Relaxed structures from a DFT study of interstitial H near the interface of Si3N4 on the polar faces of GaN

They can include metastable forms and reference structures, such as a clean host or a free molecule. Learned potentials proposed many of the starting structures, and made any amorphous part.

A periodic cell (Ga75H22N146Si50, charge -1), relaxed in r2SCAN:
293
Lattice="11.4786 0 0 -0.4415 11.4701 0 -0.2932 -0.2245 23.9293" pbc="T T T"
H 7.217 10.309 0.018
N 10.156 1.215 0.443
N 0.031 6.611 0.538
N 9.179 4.386 0.682
N 1.68 0.42 0.832
N 6.988 1.953 0.787
N 3.835 2.7 0.831
N 0.759 3.549 0.831
N 6.129 4.967 0.754
N 3.054 5.765 0.85
N 2.162 8.844 0.82
N 10.533 9.622 0.772
N 4.298 11.078 0.78
N 8.299 7.342 0.917
N 5.26 8.066 0.881
N 7.409 10.395 1.005
Ga 8.731 2.485 1.248
Ga 10.131 7.825 1.337
Ga 9.226 10.959 1.31
Ga 6.522 0.265 1.447
Ga 3.366 0.889 1.448
Ga 0.398 1.665 1.357
Ga 5.687 3.16 1.4
Ga 10.947 4.86 1.412
Ga 4.749 6.249 1.402
Ga 1.781 7.017 1.356
Ga 0.836 10.171 1.377
Ga 2.58 4.074 1.453
Ga 7.842 5.547 1.451
Ga 6.993 8.604 1.547
Ga 3.912 9.325 1.484
N 0.348 1.735 3.33
N 8.787 2.499 3.261
N 10.961 4.826 3.33
N 1.686 7.082 3.338
N 10.1 7.839 3.297
N 0.808 10.116 3.349
N 9.212 10.932 3.286
N 6.525 0.194 3.395
N 3.466 0.943 3.395
N 5.647 3.256 3.357
N 2.564 3.997 3.393
N 7.869 5.544 3.37
N 4.808 6.312 3.371
N 6.996 8.608 3.449
N 3.903 9.359 3.399
Ga 1.674 0.444 3.982
Ga 10.081 1.232 3.984
Ga 7.003 1.994 3.958
Ga 3.895 2.731 4.021
Ga 0.798 3.506 3.99
Ga 9.204 4.262 3.977
Ga 6.095 5.025 4.015
Ga 3.018 5.801 3.976
Ga -0.058 6.596 4.008
Ga 8.345 7.331 4.006
Ga 5.223 8.08 4.048
Ga 2.116 8.855 4.011
Ga 10.522 9.64 3.965
Ga 7.447 10.423 4.001
Ga 4.336 11.153 4.05
N 1.677 0.457 5.948
N 10.077 1.226 5.942
N 6.995 1.992 5.922
N 0.803 3.515 5.94
N 9.208 4.274 5.923
N 3.012 5.805 5.934
N 8.335 7.348 5.942
N 10.516 9.646 5.918
N 7.443 10.418 5.948
N 3.895 2.747 5.965
N 6.106 5.036 5.952
N -0.075 6.583 5.951
N 5.218 8.103 5.975
N 2.124 8.873 5.952
N 4.334 11.163 5.987
Ga 6.55 0.215 6.599
Ga 3.438 0.971 6.616
Ga 0.365 1.737 6.607
Ga 8.748 2.495 6.588
Ga 5.663 3.248 6.598
Ga 2.571 4.023 6.6
Ga 10.972 4.789 6.588
Ga 7.879 5.557 6.555
Ga 4.772 6.309 6.589
Ga 1.704 7.086 6.59
Ga 10.094 7.878 6.595
Ga 6.995 8.628 6.571
Ga 3.885 9.377 6.607
Ga 0.798 10.145 6.603
Ga 9.207 10.912 6.602
N 8.738 2.504 8.535
N 5.656 3.254 8.542
N 10.984 4.795 8.536
N 7.88 5.579 8.482
N 4.771 6.317 8.523
N 1.708 7.094 8.526
N 10.1 7.907 8.539
N 6.988 8.639 8.508
N 3.88 9.375 8.54
N 6.536 0.211 8.552
N 3.433 0.98 8.56
N 0.366 1.742 8.564
N 2.574 4.021 8.552
N 0.803 10.137 8.558
N 9.207 10.915 8.555
Ga 9.193 4.307 9.127
Ga 6.116 5.051 9.137
Ga -0.062 6.606 9.138
Ga 8.325 7.366 9.12
Ga 5.223 8.106 9.141
Ga 1.678 0.442 9.231
Ga 10.071 1.237 9.187
Ga 6.97 1.993 9.219
Ga 3.894 2.755 9.244
Ga 0.829 3.517 9.239
Ga 3.007 5.805 9.196
Ga 2.127 8.867 9.221
Ga 7.432 10.413 9.183
Ga 4.307 11.161 9.179
Ga 10.537 9.682 9.276
N 9.187 4.346 11.049
N 6.132 5.07 11.047
N 8.342 7.401 11.034
N 10.043 1.252 11.12
N 3.002 5.807 11.129
N -0.063 6.638 11.056
N 5.239 8.104 11.071
N 7.423 10.417 11.136
N 4.263 11.131 11.105
N 1.649 0.412 11.16
N 6.962 1.98 11.185
N 3.899 2.753 11.192
N 0.825 3.528 11.229
N 2.143 8.843 11.177
N 10.541 9.736 11.3
Ga 10.959 4.864 11.647
Ga 6.457 0.164 11.749
Ga 8.749 2.566 11.704
Ga 7.857 5.643 11.692
Ga 4.788 6.309 11.702
Ga 10.09 7.899 11.737
Ga 6.997 8.619 11.706
Ga 3.405 0.956 11.841
Ga 0.341 1.702 11.822
Ga 5.669 3.312 11.838
Ga 1.681 7.052 11.814
Ga 3.926 9.333 11.766
Ga 2.615 4.052 11.935
Ga 9.124 11.002 11.85
Ga 0.913 10.116 11.988
H 3.192 0.803 13.363
H 0.242 1.473 13.359
N 8.991 2.917 13.551
N 10.802 5.186 13.581
N 8.093 5.771 13.615
N 4.841 6.332 13.597
N 10.004 7.809 13.638
N 7.012 8.331 13.611
N 5.709 11.15 13.557
N 5.781 3.744 13.676
N 1.411 7.111 13.737
N 2.966 4.292 13.798
H 6.643 4.275 13.794
N 4.03 8.812 13.767
N 9.08 -0.07 13.907
H 4.748 1.881 13.947
H -0.005 4.517 13.994
N 1.505 9.781 13.962
Si 9.157 4.549 14.069
H 4.178 9.768 14.118
Si 8.405 7.409 14.152
Si 5.464 7.75 14.199
Si 4.582 4.793 14.291
Si -0.206 6.82 14.263
H 0.46 2.617 14.441
H 9.404 10.932 14.444
Si 2.382 8.335 14.476
Si 5.585 0.955 14.63
Si 7.042 10.992 14.599
Si 8.81 1.658 14.683
N 0.567 3.357 15.14
N 7.244 1.231 15.207
Si 2.208 3.857 15.25
Si 0.877 10.565 15.267
N 1.507 0.765 15.543
N 9.215 4.31 15.736
N 10.658 10.603 15.708
N 3.377 2.667 15.839
N 10.076 1.795 15.904
N 5.694 7.635 15.911
N 8.478 7.802 15.871
N 4.634 0.258 15.985
N -0.374 6.756 16.019
N 6.651 10.11 15.997
Si 10.616 3.418 16.148
N 4.676 4.835 16.062
N 2.812 8.021 16.171
Si -0.121 0.77 16.296
Si 3.029 1.112 16.299
H 9.07 5.1 16.349
N 1.949 5.199 16.406
Si 7.056 8.518 16.482
Si 4.564 3.31 16.912
Si 9.822 7.545 16.904
Si 4.375 7.864 16.915
N 1.294 9.989 16.915
H 6.412 1.97 17.014
Si 5.284 10.75 16.982
Si 0.503 5.701 17.15
Si 3.445 5.341 17.201
Si -0.356 10.162 17.32
N 11.065 4.159 17.604
Si 2.52 9.119 17.613
N 4.273 9.473 17.618
N 5.704 2.301 17.675
H 6.812 6.014 17.847
N 2.603 1.294 17.946
N -0.148 0.28 18.025
N 10.313 8.874 17.958
N 9.403 6.397 18.095
N 4.052 6.644 18.113
N 6.866 0.062 18.199
N 3.532 3.942 18.18
N 7.109 8.699 18.192
H 2.028 0.57 18.348
H 8.752 2.088 18.625
N 0.609 6.696 18.594
Si 7.933 5.955 18.798
Si 2.688 2.69 18.92
Si 7.385 10.304 18.902
Si 10.059 3.839 19.04
Si 5.918 1.238 19.132
N 9.631 2.159 19.133
N 8.354 4.385 19.329
Si 10.358 0.643 19.432
Si 10.571 6.464 19.376
N 2.1 8.804 19.352
N 8.985 10.623 19.529
Si 6.503 8.07 19.747
Si 10.119 9.251 19.659
Si 4.274 6.231 19.827
Si 1.607 7.221 19.944
N 4.979 -0.101 19.955
N 1.305 2.986 19.953
N 3.806 2.266 20.131
N 10.925 4.926 20.074
N 5.432 4.865 20.17
N 2.564 5.809 20.277
N 7.505 6.807 20.267
N 9.907 7.724 20.328
N 4.896 7.87 20.298
N 6.638 9.705 20.335
N 6.397 2.438 20.352
Si 7.116 4 20.428
N 2.143 0.276 20.52
Si 1.126 4.608 20.605
N -0.027 9.847 20.624
Si 1.719 10.022 20.595
Si 4.897 3.331 20.748
Si 3.776 0.705 20.794
Si 4.783 9.699 20.808
Si 1.134 1.564 21.048
N 10.99 0.904 21.142
H -0.385 10.666 21.131
Si 8.701 7.329 21.477
H 0.176 8.196 21.529
N 0.711 7.328 21.569
N 3.142 9.839 21.688
Si 7.264 10.054 21.927
N 8.366 0.247 22.153
N 7.365 4.261 22.169
N 0.774 4.794 22.317
N 8.211 8.705 22.328
N 4.521 3.606 22.409
N 9.551 5.988 22.366
N 5.532 10.114 22.415
H 7.565 0.786 22.506
N 4.079 0.91 22.472
Si 9.804 1.229 22.5
N 1.675 2.271 22.533
N 10.118 3.002 22.52
H 5.503 6.094 22.552
Si -0.159 6.203 22.647
Si 8.968 4.363 22.834
Si 5.789 4.696 22.931
Si 3.428 2.379 23.038
Si 0.379 3.32 23.038
Si 4.052 10.8 22.96
H 1.929 8.618 23.727
H 10.167 9.381 23.681
H 7.951 7.279 23.836
H 5.004 7.9 23.791

A periodic cell (Ga75H22N146Si50, charge -1), relaxed in r2SCAN:
293
Lattice="11.4786 0 0 -0.4415 11.4701 0 -0.2932 -0.2245 23.9293" pbc="T T T"
H 7.216 10.312 0.02
N 10.157 1.225 0.441
N 0.032 6.623 0.539
N 9.18 4.399 0.682
N 1.682 0.429 0.828
N 6.989 1.962 0.786
N 3.836 2.71 0.834
N 0.759 3.561 0.833
N 6.13 4.977 0.757
N 3.055 5.775 0.848
N 2.164 8.854 0.822
N 10.535 9.632 0.773
N 4.3 11.088 0.783
N 8.3 7.353 0.919
N 5.261 8.076 0.884
N 7.41 10.403 1.006
Ga 8.732 2.496 1.251
Ga 10.131 7.836 1.341
Ga 9.227 10.968 1.311
Ga 0.4 1.674 1.358
Ga 5.689 3.169 1.405
Ga 10.947 4.871 1.416
Ga 4.748 6.259 1.407
Ga 1.782 7.026 1.359
Ga 0.837 10.181 1.379
Ga 6.524 0.275 1.451
Ga 3.366 0.899 1.452
Ga 2.582 4.086 1.457
Ga 7.843 5.559 1.455
Ga 3.913 9.335 1.488
Ga 6.994 8.613 1.553
N 0.35 1.743 3.328
N 8.789 2.508 3.26
N 10.961 4.835 3.331
N 1.688 7.09 3.339
N 10.101 7.848 3.299
N 0.809 10.125 3.349
N 9.213 10.94 3.286
N 6.527 0.202 3.397
N 3.468 0.951 3.396
N 5.649 3.264 3.36
N 2.566 4.006 3.395
N 7.869 5.553 3.372
N 4.809 6.321 3.373
N 3.905 9.367 3.402
N 6.996 8.616 3.454
Ga 1.676 0.452 3.985
Ga 10.083 1.24 3.984
Ga 7.006 2.002 3.961
Ga 3.895 2.738 4.024
Ga 0.799 3.514 3.99
Ga 9.205 4.271 3.979
Ga 6.095 5.034 4.016
Ga 3.019 5.809 3.98
Ga -0.057 6.605 4.011
Ga 8.346 7.339 4.011
Ga 2.117 8.863 4.013
Ga 10.524 9.649 3.967
Ga 7.449 10.431 4.005
Ga 5.223 8.087 4.053
Ga 4.337 11.161 4.054
N 1.68 0.464 5.948
N 10.08 1.232 5.94
N 6.999 1.999 5.923
N 0.803 3.522 5.937
N 9.208 4.283 5.924
N 3.014 5.811 5.937
N 8.336 7.354 5.947
N 10.518 9.653 5.919
N 3.895 2.751 5.966
N 6.106 5.044 5.953
N -0.074 6.591 5.953
N 5.219 8.107 5.982
N 2.126 8.879 5.955
N 7.445 10.423 5.952
N 4.337 11.168 5.99
Ga 6.551 0.222 6.601
Ga 3.44 0.975 6.623
Ga 0.369 1.744 6.609
Ga 8.754 2.502 6.584
Ga 5.663 3.255 6.594
Ga 2.571 4.028 6.601
Ga 10.974 4.796 6.588
Ga 7.877 5.563 6.559
Ga 4.774 6.312 6.596
Ga 1.706 7.092 6.591
Ga 10.096 7.886 6.598
Ga 6.995 8.633 6.574
Ga 3.885 9.383 6.612
Ga 0.801 10.154 6.605
Ga 9.21 10.92 6.603
N 8.749 2.514 8.533
N 5.658 3.258 8.534
N 2.571 4.024 8.55
N 10.984 4.804 8.536
N 7.874 5.584 8.489
N 4.773 6.314 8.534
N 1.708 7.094 8.529
N 10.098 7.916 8.544
N 6.986 8.641 8.515
N 3.878 9.376 8.547
N 6.541 0.217 8.558
N 3.437 0.978 8.565
N 0.371 1.75 8.563
N 0.806 10.146 8.56
N 9.21 10.922 8.558
Ga 9.196 4.318 9.124
Ga 6.115 5.044 9.148
Ga -0.063 6.612 9.136
Ga 8.325 7.369 9.121
Ga 5.22 8.105 9.143
Ga 10.081 1.244 9.186
Ga 6.98 2.008 9.191
Ga 3.892 2.755 9.25
Ga 0.83 3.522 9.24
Ga 3.005 5.802 9.2
Ga 2.119 8.869 9.213
Ga 7.438 10.414 9.175
Ga 4.305 11.164 9.198
Ga 1.685 0.452 9.255
Ga 10.543 9.693 9.279
N 9.188 4.363 11.047
N 8.336 7.4 11.038
N 10.042 1.261 11.122
N 6.136 5.05 11.073
N 2.996 5.809 11.139
N -0.07 6.645 11.055
N 5.231 8.085 11.081
N 7.435 10.415 11.142
N 4.296 11.116 11.132
N 1.642 0.422 11.184
N 6.983 2.006 11.166
N 3.903 2.771 11.177
N 0.821 3.537 11.234
N 2.125 8.838 11.175
N 10.543 9.739 11.309
Ga 6.489 0.208 11.647
Ga 10.959 4.873 11.643
Ga 8.768 2.586 11.691
Ga 7.854 5.644 11.706
Ga 4.784 6.289 11.699
Ga 10.086 7.907 11.734
Ga 6.991 8.612 11.7
Ga 3.898 9.318 11.722
Ga 0.347 1.71 11.836
Ga 5.651 3.293 11.814
Ga 1.67 7.048 11.81
Ga 9.137 11.009 11.839
Ga 2.62 4.036 11.932
Ga 0.925 10.137 11.996
Ga 3.385 0.971 12.062
H 0.158 1.514 13.374
N 8.981 2.955 13.542
H 5.108 10.561 13.472
N 10.794 5.2 13.581
N 8.08 5.787 13.631
N 4.923 6.245 13.596
N 9.997 7.821 13.637
N 6.99 8.327 13.607
N 5.758 11.325 13.564
H 4.292 1.426 13.735
N 5.719 3.514 13.745
N 1.399 7.089 13.737
N 2.981 4.296 13.805
N 4.027 8.756 13.786
N 9.067 -0.02 13.942
H 6.661 3.832 13.963
H -0.01 4.533 13.991
N 1.513 9.76 13.986
Si 9.157 4.579 14.072
Si 8.398 7.427 14.15
Si 5.48 7.689 14.207
Si 4.598 4.736 14.315
Si -0.221 6.827 14.262
H 4.059 9.639 14.308
H 0.46 2.64 14.436
Si 2.349 8.301 14.493
H 9.395 10.97 14.463
Si 5.513 1.267 14.642
Si 8.847 1.712 14.684
Si 7.049 11.124 14.694
N 0.573 3.378 15.139
N 7.256 1.325 15.206
Si 2.211 3.873 15.251
Si 0.886 10.57 15.274
N 1.52 0.775 15.532
N 9.221 4.324 15.739
N 10.664 10.623 15.708
N 10.095 1.823 15.91
N 3.381 2.684 15.855
N 5.696 7.642 15.92
N 8.476 7.837 15.869
N 4.646 0.31 15.995
N -0.377 6.773 16.02
N 6.608 10.14 15.982
N 4.701 4.83 16.077
Si 10.63 3.444 16.154
N 2.806 8.021 16.182
Si -0.104 0.789 16.293
Si 3.032 1.123 16.305
H 9.066 5.109 16.358
N 1.959 5.218 16.406
Si 7.05 8.547 16.476
Si 4.562 3.318 16.943
Si 9.818 7.565 16.904
Si 4.374 7.878 16.922
N 1.293 10.005 16.926
Si 5.261 10.789 16.986
H 6.432 2.01 17.052
Si 3.454 5.354 17.204
Si 0.511 5.724 17.151
Si -0.359 10.182 17.322
N 11.075 4.183 17.609
Si 2.514 9.13 17.622
N 4.264 9.493 17.608
N 5.711 2.326 17.703
H 6.814 6.028 17.846
N 2.589 1.317 17.947
N -0.147 0.3 18.024
N 10.309 8.894 17.958
N 9.403 6.414 18.093
N 4.061 6.655 18.116
N 6.866 0.083 18.2
N 3.526 3.961 18.192
N 7.104 8.728 18.185
H 2.024 0.59 18.356
H 8.747 2.111 18.647
N 0.612 6.718 18.594
Si 7.933 5.969 18.799
Si 2.684 2.705 18.93
Si 7.384 10.326 18.906
Si 10.064 3.859 19.044
Si 5.919 1.251 19.15
N 9.637 2.18 19.133
N 8.356 4.401 19.332
Si 10.362 0.663 19.433
Si 10.573 6.483 19.375
N 2.103 8.818 19.359
N 8.986 10.643 19.528
Si 6.504 8.09 19.743
Si 10.118 9.269 19.661
Si 4.277 6.244 19.832
N 4.979 -0.091 19.958
N 1.306 3.002 19.962
Si 1.608 7.236 19.952
N 3.814 2.276 20.127
N 10.929 4.946 20.075
N 5.434 4.876 20.172
N 2.566 5.826 20.281
N 7.505 6.827 20.262
N 9.907 7.741 20.327
N 4.897 7.887 20.295
N 6.64 9.721 20.336
N 6.403 2.451 20.366
Si 7.118 4.015 20.435
N 2.143 0.291 20.522
Si 1.127 4.625 20.612
N -0.027 9.863 20.623
Si 1.719 10.037 20.6
Si 3.777 0.717 20.799
Si 4.899 3.343 20.755
Si 4.783 9.71 20.814
N 10.991 0.917 21.144
Si 1.134 1.577 21.055
H -0.385 10.682 21.131
Si 8.702 7.345 21.478
H 0.175 8.21 21.532
N 0.71 7.343 21.571
N 3.142 9.853 21.691
Si 7.264 10.07 21.93
N 8.365 0.263 22.153
N 7.365 4.28 22.173
N 0.773 4.808 22.321
N 8.212 8.721 22.327
N 4.519 3.62 22.412
N 9.551 6.003 22.365
N 5.532 10.127 22.416
H 7.566 0.8 22.511
N 4.08 0.923 22.475
Si 9.804 1.242 22.505
N 1.676 2.285 22.537
N 10.119 3.017 22.52
H 5.499 6.106 22.555
Si -0.16 6.217 22.652
Si 8.969 4.377 22.837
Si 5.788 4.709 22.938
Si 3.429 2.391 23.045
Si 0.38 3.334 23.043
Si 4.053 10.813 22.966
H 1.931 8.628 23.729
H 10.169 9.391 23.681
H 7.951 7.288 23.838
H 5.005 7.909 23.793

A periodic cell (Ga75H22N146Si50, net moment 1 μB), relaxed in r2SCAN:
293
Lattice="11.4786 0 0 -0.4415 11.4701 0 -0.2932 -0.2245 23.9293" pbc="T T T"
H 7.229 10.315 0.026
N 10.154 1.218 0.451
N 0.029 6.616 0.544
N 9.177 4.389 0.688
N 1.681 0.425 0.842
N 6.987 1.958 0.797
N 3.833 2.703 0.838
N 0.756 3.553 0.839
N 6.127 4.97 0.758
N 2.162 8.85 0.829
N 10.534 9.627 0.782
N 4.297 11.082 0.788
N 3.053 5.769 0.86
N 8.3 7.347 0.925
N 5.26 8.071 0.889
N 7.411 10.4 1.015
Ga 8.731 2.489 1.255
Ga 10.131 7.832 1.344
Ga 9.227 10.963 1.32
Ga 0.397 1.669 1.364
Ga 5.686 3.164 1.407
Ga 10.945 4.864 1.418
Ga 4.749 6.254 1.407
Ga 1.78 7.023 1.362
Ga 0.836 10.176 1.385
Ga 6.522 0.269 1.453
Ga 3.366 0.894 1.458
Ga 2.579 4.078 1.46
Ga 7.841 5.552 1.455
Ga 3.912 9.33 1.493
Ga 6.994 8.609 1.553
N 0.351 1.742 3.339
N 8.791 2.505 3.27
N 10.963 4.833 3.337
N 1.688 7.092 3.346
N 10.104 7.848 3.306
N 9.217 10.939 3.297
N 6.528 0.2 3.404
N 3.469 0.951 3.406
N 5.65 3.263 3.367
N 2.566 4.004 3.403
N 7.871 5.551 3.376
N 4.811 6.319 3.379
N 3.905 9.367 3.41
N 0.811 10.125 3.359
N 6.999 8.616 3.457
Ga 1.677 0.452 3.988
Ga 10.086 1.239 3.992
Ga 7.007 2.001 3.961
Ga 3.897 2.738 4.027
Ga 0.799 3.511 3.996
Ga 9.207 4.269 3.98
Ga 6.098 5.034 4.017
Ga 3.02 5.809 3.977
Ga -0.056 6.604 4.012
Ga 8.348 7.339 4.009
Ga 2.117 8.864 4.018
Ga 10.527 9.648 3.973
Ga 7.452 10.431 4.004
Ga 5.226 8.087 4.051
Ga 4.339 11.161 4.055
N 7.003 2.001 5.93
N 9.213 4.283 5.931
N 3.016 5.817 5.94
N 8.342 7.358 5.949
N 10.527 9.658 5.932
N 1.684 0.468 5.96
N 10.088 1.235 5.956
N 3.901 2.756 5.977
N 0.806 3.521 5.951
N 6.112 5.047 5.96
N -0.07 6.592 5.959
N 5.224 8.113 5.983
N 2.126 8.886 5.965
N 7.452 10.427 5.955
N 4.34 11.174 5.997
Ga 6.557 0.223 6.596
Ga 3.443 0.98 6.619
Ga 0.376 1.743 6.621
Ga 8.758 2.503 6.588
Ga 5.671 3.258 6.594
Ga 2.574 4.036 6.595
Ga 10.977 4.799 6.589
Ga 7.887 5.568 6.553
Ga 4.777 6.32 6.587
Ga 1.708 7.098 6.59
Ga 10.101 7.889 6.597
Ga 7.002 8.638 6.569
Ga 3.889 9.386 6.607
Ga 0.806 10.161 6.618
Ga 9.214 10.921 6.607
N 8.752 2.512 8.542
N 5.669 3.266 8.55
N 10.99 4.806 8.542
N 7.891 5.592 8.488
N 4.777 6.329 8.529
N 1.712 7.11 8.532
N 10.11 7.923 8.546
N 6.997 8.65 8.512
N 3.886 9.387 8.544
N 6.548 0.218 8.556
N 3.444 0.992 8.574
N 0.386 1.745 8.593
N 2.575 4.039 8.553
N 0.816 10.165 8.589
N 9.217 10.925 8.566
Ga 9.202 4.316 9.124
Ga 6.127 5.07 9.12
Ga -0.056 6.618 9.138
Ga 8.336 7.381 9.116
Ga 5.231 8.122 9.133
Ga 10.084 1.243 9.194
Ga 6.986 1.996 9.201
Ga 3.895 2.775 9.216
Ga 0.832 3.53 9.238
Ga 3.008 5.822 9.188
Ga 2.134 8.88 9.225
Ga 7.444 10.42 9.182
Ga 4.319 11.169 9.171
Ga 1.705 0.46 9.276
Ga 10.547 9.695 9.283
N 6.143 5.09 11.05
N 8.352 7.415 11.035
N 10.061 1.259 11.132
N 9.194 4.352 11.052
N 3.002 5.827 11.131
N -0.061 6.649 11.059
N 5.247 8.118 11.068
N 7.437 10.425 11.142
N 4.28 11.136 11.102
N 6.972 1.987 11.187
N 3.904 2.794 11.178
N 0.829 3.542 11.235
N 2.15 8.856 11.184
N 1.715 0.446 11.255
N 10.56 9.755 11.317
Ga 10.962 4.879 11.649
Ga 6.473 0.161 11.745
Ga 8.767 2.572 11.705
Ga 5.679 3.333 11.712
Ga 7.882 5.659 11.681
Ga 4.786 6.334 11.673
Ga 10.098 7.915 11.741
Ga 7.005 8.627 11.705
Ga 3.488 0.992 11.848
Ga 0.349 1.725 11.846
Ga 1.676 7.072 11.816
Ga 3.932 9.338 11.766
Ga 2.603 4.08 11.92
Ga 9.135 11.01 11.863
Ga 0.928 10.123 12.012
H 3.814 1.061 13.438
H 0.215 1.509 13.381
N 8.945 2.918 13.561
N 5.776 3.816 13.647
N 10.791 5.183 13.585
N 8.065 5.754 13.62
N 4.873 6.317 13.574
N 9.99 7.795 13.638
N 7.004 8.321 13.607
N 5.683 11.149 13.551
N 1.399 7.122 13.74
N 2.935 4.307 13.802
H 6.627 4.389 13.765
N 4.027 8.791 13.768
N 9.058 -0.069 13.914
H -0.02 4.511 14
N 1.528 9.803 13.966
Si 9.151 4.546 14.076
H 4.176 9.742 14.129
H 5.902 2.951 14.185
Si 8.393 7.404 14.158
Si 5.466 7.751 14.2
Si 4.486 4.866 14.322
Si -0.217 6.817 14.271
H 0.436 2.615 14.447
Si 2.374 8.338 14.486
H 9.376 10.927 14.456
Si 5.487 0.925 14.616
Si 7.013 11.013 14.611
Si 8.793 1.651 14.695
N 0.546 3.355 15.146
N 7.218 1.229 15.215
Si 2.181 3.848 15.262
Si 0.867 10.564 15.272
N 1.486 0.768 15.53
N 9.199 4.31 15.743
N 10.647 10.595 15.707
N 3.381 2.646 15.804
N 10.06 1.794 15.906
N 5.682 7.623 15.91
N 8.466 7.799 15.873
N 4.58 0.22 15.98
N -0.386 6.752 16.022
N 6.619 10.103 15.988
N 4.66 4.82 16.058
Si 10.598 3.415 16.161
N 2.801 8.014 16.174
Si -0.141 0.762 16.299
Si 2.997 1.101 16.304
H 9.061 5.101 16.357
N 1.938 5.192 16.409
Si 7.043 8.515 16.485
Si 4.541 3.287 16.916
Si 9.81 7.543 16.911
Si 4.364 7.857 16.92
N 1.287 9.991 16.915
H 6.389 1.943 17.008
Si 5.267 10.739 16.991
Si 3.429 5.333 17.216
Si 0.488 5.698 17.158
Si -0.366 10.157 17.324
N 11.055 4.156 17.61
Si 2.507 9.115 17.622
N 4.261 9.463 17.623
N 5.681 2.279 17.666
H 6.806 6.01 17.85
N 2.571 1.303 17.942
N -0.16 0.277 18.023
N 10.303 8.871 17.96
N 9.395 6.392 18.098
N 4.049 6.632 18.114
N 6.847 0.055 18.196
N 3.514 3.924 18.168
N 7.095 8.698 18.192
H 1.991 0.581 18.343
N 0.6 6.694 18.595
H 8.731 2.09 18.655
Si 7.924 5.951 18.805
Si 2.673 2.684 18.934
Si 7.373 10.302 18.906
Si 5.9 1.231 19.14
N 9.626 2.158 19.135
Si 10.05 3.837 19.052
N 8.347 4.381 19.332
Si 10.349 0.641 19.439
Si 10.562 6.463 19.382
N 2.088 8.801 19.354
N 8.974 10.622 19.528
Si 10.107 9.249 19.664
Si 4.269 6.228 19.838
Si 6.495 8.068 19.753
N 4.966 -0.108 19.956
N 1.297 2.985 19.964
Si 1.598 7.218 19.95
N 3.808 2.256 20.122
N 10.919 4.925 20.079
N 5.422 4.858 20.166
N 6.392 2.434 20.348
N 2.557 5.805 20.275
N 7.496 6.804 20.27
N 9.897 7.722 20.33
N 4.886 7.867 20.299
N 6.629 9.703 20.339
Si 7.11 3.995 20.434
N 2.133 0.277 20.52
Si 1.117 4.607 20.615
N -0.037 9.847 20.623
Si 1.709 10.021 20.6
Si 3.767 0.699 20.801
Si 4.891 3.325 20.753
Si 4.773 9.695 20.816
N 10.982 0.9 21.148
Si 1.124 1.56 21.059
H -0.396 10.663 21.134
Si 8.693 7.327 21.484
H 0.168 8.194 21.528
N 0.704 7.326 21.568
N 3.132 9.841 21.691
Si 7.255 10.053 21.933
N 8.359 0.246 22.16
N 7.359 4.259 22.173
N 0.768 4.795 22.325
N 8.202 8.704 22.332
N 4.515 3.603 22.411
N 9.545 5.987 22.371
N 5.523 10.112 22.419
H 7.558 0.785 22.512
N 4.072 0.909 22.476
Si 9.797 1.228 22.51
N 1.669 2.27 22.541
N 10.114 3.002 22.525
H 5.495 6.091 22.551
Si -0.165 6.204 22.655
Si 8.963 4.362 22.839
Si 5.783 4.694 22.937
Si 3.423 2.378 23.047
Si 0.374 3.321 23.047
Si 4.046 10.801 22.968
H 1.929 8.626 23.736
H 10.171 9.389 23.69
H 7.952 7.285 23.844
H 5.004 7.907 23.799
